PBEsol gives K2NiO2 (space group #139) (-3.6% biaxial strain in the (001) plane) a magnetic moment per atom of 0.4 μB/atom.
r2SCAN gives Mg4MnNi3O8 (space group #166) a magnetic moment per atom of 0.7 μB/atom.
WC predicts that a sheet of NiO (on the lattice of CuO) has a magnetic moment per atom of 0.6 μB/atom.
r2SCAN gives pyrochlore manganese pyroantimonate a magnetic moment per atom of 0.0 μB/atom.
PBEsol predicts that MnNi2Si (space group P4/mmm) has a magnetic moment per atom of 1.0 μB/atom.
PBE predicts that nickel(III) phosphate (space group #152) has a magnetic moment per atom of 0.5 μB/atom.
PBE gives LaTi2RuO6 (space group #8) a magnetic moment per atom of 0.3 μB/atom.
PBE gives MgRuO3 (space group #148) a magnetic moment per atom of 0.4 μB/atom.
PBE predicts that Sc5FeN6 (space group #164) has a magnetic moment per atom of 0.1 μB/atom.
PBEsol gives Ta4Co6RhCu (space group #8) (-2.4% biaxial strain in the (100) plane, other dimensions held) a magnetic moment per atom of 0.2 μB/atom.
PBE gives MnFe2Ni2 (space group I4mm) (remark: doubtful) a magnetic moment per atom of 0.6 μB/atom.
PBEsol predicts that La2TiFeO6 (space group R-3) (-1% biaxial strain in the (0001) plane) has a magnetic moment per atom of 0.4 μB/atom.
PBEsol predicts that Ba2RuSnO6 (space group #123) has a magnetic moment per atom of 0.2 μB/atom.
LDA (VWN) predicts that ordered CoSi0.5Ge0.5 (space group #123) has a magnetic moment per atom of 0.2 μB/atom.
PBE predicts that PdFe (space group #166) (remark: not the ground state) has a magnetic moment per atom of 0.0 μB/atom. As measured, PdFe (disordered fcc, Fm-3m) has a saturation moment per atom of 1.5 μB (298 K, atomically disordered).
LDA gives MnNiSe2 (space group #160) a magnetic moment per atom of 0.8 μB/atom.
r2SCAN predicts that Rb2ZnNiCl6 (space group #164) has a magnetic moment per atom of 0.2 μB/atom.
r2SCAN predicts that NaFeNb2O6 (space group #123) (at 2.5 GPa) has a magnetic moment per atom of 0.3 μB/atom.
r2SCAN gives Na3V3RhO8 (space group #12) a magnetic moment per atom of 0.1 μB/atom.
mBJ gives TiYSc2O6 (space group #155) (at 15 GPa) a magnetic moment per atom of 0.1 μB/atom.
PBE predicts that Ta3CrO8 (space group #71) has a magnetic moment per atom of 0.2 μB/atom.
PBE predicts that Pd3Ni3Mn2N2 (space group #99) (+0.8% uniaxial strain along [001]) has a magnetic moment per atom of 1.0 μB/atom.
WC predicts that cubic SrRuO3 (space group Pm-3m) has a magnetic moment per atom of 0.3 μB/atom. In the lab, SrRuO3 (GdFeO3-type orthorhombic perovskite, Pnma) shows a saturation moment per atom of 0.32 μB (approximate).
PBE predicts that Fe5CoSi5 (space group #12) has a magnetic moment per atom of 0.5 μB/atom.